DFT results

the RuTiO<sub>4</sub>(100) surface [Cmmm] (top layer O, then TiRuO<sub>2</sub>) was studied in r2SCAN, where its moment within spheres of topmost atoms (Ru) equals 0.84 μB.
the Mn<sub>2</sub>CaO<sub>4</sub> marokite(100) surface (top layer Ca, then O and Mn<sub>2</sub>O<sub>3</sub>) was studied in r2SCAN+U, where its moment within spheres of topmost atoms (Mn) equals 3.22 μB.